DFT (PBEsol) run on (112̄0) AlGaNP surface (space group P3m1), film 8.6 angstroms in thickness finished: γ_surf = 0.39 J/m²
BLYP run on (112̄0) ordered W₀.₅Mo₀.₅C surface (space group P6̄m2), film 8.7 angstroms in thickness finished: DOS near EF (about ±0.2 eV) = 0.446 states/eV per atom
PET-OMat-S (machine-learned potential) run on corundum-type Ga₂O₃, neutral oxygen interstitial (Oᵢ), 40-atom supercell, Ga-rich conditions finished: defect formation energy = 5.92 eV
DFT (PBE) run on NaBi (space group P4/mmm), (101) surface, 8.5 Å film finished: average nearest-neighbor distance ⟨dNN⟩ = 3.362 angstrom, geometric slab thickness excluding atomic radii = 5.687 angstrom, smallest interatomic separation = 3.311 angstrom
PET-OMAD-S+D3(BJ) (machine-learned potential) run on chalcopyrite GaCuSe₂ finished: ΔHf = -0.39 eV/atom [experimental value: formation enthalpy -316.6 kJ/mol, or -0.8203 eV/atom]
DFT (r2SCAN) run on intermetallic AlZr (space group P6̄m2), vanadium substitutional on zirconium, 1 in every 18 substituted finished: DOS near EF (about ±0.4 eV) = 0.938 states/eV per atom
DFT (PBE) run on copper aluminum gallium selenide (Cu₂AlGaSe₄) (space group I4̄), bismuth substitutional on selenium (Bi_Se), 1 in every 16 substituted finished: cell length a = 5.678 angstrom, c-axis lattice parameter = 11.37 angstrom, mean dopant-site bond length (CN = 4) = 2.661 angstrom, change in average atomic volume = 2.155 %
DFT (PBEsol) run on NiPdGeSi (space group Pmc2₁) finished: cell length a = 3.433 angstrom, b-axis lattice constant = 5.912 angstrom, c-axis lattice parameter = 5.438 angstrom, mass per unit volume = 7.999 g/cm3, average nearest-neighbor distance ⟨dNN⟩ = 2.357 angstrom, smallest interatomic separation = 2.313 angstrom
PBE+D3(BJ) run on CdBiO2Cl (space group P21/m), sheet, 2 layers finished: energy of cleavage = 0.85 J/m²
DFT-LDA run on α-AlLiO₂ finished: calculated band gap = 6.40 eV
DFT-LDA run on (100) intermetallic NiZnAl₄ surface (space group I422), film 9.1 angstroms in thickness finished: E_vac − EF = 4.20 eV
DFT (PBE) run on In3GaAs4 (space group P-43m), neutral In-on-As antisite, 32-atom cell finished: calculated E_gap (HOMO-LUMO) = 0.000 eV
DFT (PBEsol) run on titanium platinum silicide (TiPtSi₂) (space group Pmn2₁), (100) facet, film 4.0 angstroms in thickness finished: DOS near EF (about ±0.2 eV) = 0.608 states/eV per atom
DFT (PBE) run on Ti4NiAl11 (space group P4mm), Si substituting for Al (site 3 of 7), 9.09% Si finished: cell length a = 3.867 angstrom, c-axis lattice parameter = 16.33 angstrom, mean dopant-site bond length (CN = 12) = 2.789 angstrom, change in average atomic volume = -1.490 %
DFT (PBE) run on (112̄0) wurtzite Si₀.₅Ge₀.₅ surface (space group P6₃mc), 9.9-Å-thick slab passivated with hydrogen finished: γ (relative to bulk and molecular H₂) = 0.229 J/m²
PET-OMat-S (machine-learned potential) run on titanium niobium nitride (Ti₂NbN₃) (space group Immm), (001) facet, film 13.6 angstroms in thickness finished: γ_surf = 2.36 J/m²
WC run on cesium silver yttrium fluoride (Cs₂AgYF₆) (space group Fm3̄m), neutral yttrium vacancy defect (v_Y), 40-atom supercell (remark: doubtful: the moment doesn't fit the electron count, so bands are partly filled on this k-mesh) finished: net spin magnetization integrated over the cell = 2.738 Bohr magnetons, highest spin magnetic moment among all atomic sites = 0.509 Bohr magnetons
rigid-ion Morse (force field) run on Zn2Ni2TiSiO8 (space group Imm2) finished: cell volume per atom = 10.0 Å3/atom
DFT-LDA run on cadmium mercury zinc telluride (CdHgZnTe₃) (space group Imm2), (010) facet, film 6.9 angstroms in thickness finished: conduction band minimum below the vacuum level = 4.30 eV
DFT (PBEsol) run on RbH2ZnOI3 (space group Cc) finished: ΔHf = -1.12 eV/atom
AM05 run on intermetallic Al₁₃Os₄ (space group P1̄), neutral aluminum vacancy defect (v_Al) (site 2 of 7), 34-atom supercell finished: DOS near EF (about ±0.4 eV) = 0.294 states/eV per atom
DFT (PBE) run on NiAs-type TiS (remark: doubtful: it includes the strain energy of another functional's geometry) finished: ΔHf = -1.50 eV/atom [experimental value: formation enthalpy -65 kcal/mol (298 K)]
PBE+D3(BJ) run on (110) CsCl-type CsH surface (space group Pm3̄m), film 21.8 angstroms in thickness finished: conduction band minimum below the vacuum level = 0.55 eV
DFT (PBEsol) run on In2GaN3 (space group P3m1), Pb substituting for In (site 4 of 4), 1 in 12 (remark: doubtful) finished: substitution energy E_sub = 1.94 eV
DFT-LDA run on Sc₂Ge₂S₅ (space group P3̄m1), 2D sheet, 1 monolayer (remark: doubtful: it includes the strain energy of another functional's geometry) finished: ΔHf = -1.24 eV/atom
DFT-LDA run on byströmite (MgSb₂O₆), neutral antimony vacancy defect (v_Sb), 36-atom supercell finished: net spin magnetization integrated over the cell = 4.944 Bohr magnetons, highest spin magnetic moment among all atomic sites = 0.628 Bohr magnetons
DFT (PBEsol) run on (001) GeTi₂O₆ surface (space group C2), film 5.9 angstroms in thickness finished: average nearest-neighbor distance ⟨dNN⟩ = 1.701 angstrom, geometric slab thickness excluding atomic radii = 5.471 angstrom, smallest interatomic separation = 1.639 angstrom
DFT (PBE) run on Zn₃Cd₃S₄Se₂ (space group P3m1), neutral selenium vacancy defect (v_Se) (next to 3 Cd and 1 Zn), 36-atom supercell, referenced to the pure elements finished: defect formation energy = 1.84 eV
DFT (PBE) run on Li2TaNbO6 (space group R3) finished: θD from the mean sound velocity = 513.6 K
DFT (PBE) run on Mo₂Se₂STe, 2D sheet (remark: doubtful) finished: conduction band minimum below the vacuum level = 3.63 eV
DFT (PBEsol) run on cubic EuF₂, oxygen substitutional on fluorine (O_F), 1 in every 16 substituted finished: DOS near EF (about ±0.4 eV) = 0.396 states/eV per atom, spin polarisation of the electronic states near the Fermi level = 98.35 %, net spin magnetization integrated over the cell = 55 Bohr magnetons, highest spin magnetic moment among all atomic sites = 6.609 Bohr magnetons
MACE-MPA-0 (machine-learned potential) run on cobalt nickel aluminum arsenide (CoNiAlAs) (space group Pmc2₁) finished: Voigt–Reuss–Hill shear modulus = 47.11 GPa, isotropic Young's modulus in the Voigt–Reuss–Hill (VRH) scheme = 127.2 GPa